{"formula": "FeOF", "sg": "Pnma, orthorhombic", "xc": "r2SCAN+U shifted to the HSE06 gap", "onset of direct absorption at 1 per μm [eV]": 4.10, "calculated onset above band gap [eV]": 0.13, "onset of direct absorption at 10 per μm [eV]": 4.16, "direct absorption at 589 nm [per μm]": 0.00, "efficiency of an ideal solar cell 0.5 μm thick by direct absorption [%]": 0.0}
{"formula": "AlAgMg2", "sg": "Amm2, orthorhombic", "xc": "r2SCAN", "calculated band gap [eV]": 0.0}